Computed values

Calculations on the band of the bend of CH bonded to two C and Ru (the 3rd highest in wavenumber of 3 such; 5 modes per cell) at the reacting site before the step O-H* + O-Ru(EtCp)* → (O)2Ru* + EtCpH (earlier: Ru(EtCp)(dmpd) binds at O-H and loses dmpd as Hdmpd; dmpd = 2,4-dimethylpentadienyl) on a-SiO2 with 4.1 surface OH sites per nm² (A_cell = 1.5 nm²) with PBEsol (remark: not checked against measurements; one small patch, and a learned potential made the glass; rough, from few k-points) yield an infrared band strength per cell, summed over the two in-plane axes of 30 km/mol.
With PBEsol, we obtain for the band of the symmetric N-H stretch of weakly hydrogen-bonded NH2 bonded to Si (one mode per cell) at the reacting site after the step N-H* + N-Hf(NH2)3* → (N)2Hf(NH2)2* + NH3 (earlier: HfCl4 binds at N-H and loses Cl as HCl, then NH3 replaces the grafted group's Cl with NH2, releasing HCl (three times)) on NH2/NH-terminated β-Si3N4(0001) (6.0 NH2 nm⁻², 6.0 NH nm⁻²) (A_cell = 1.5 nm²) (remark: not checked against measurements; the product may have lower forms) an infrared intensity I⊥ (per cell, field perpendicular to the surface plane) of 0.0 km/mol.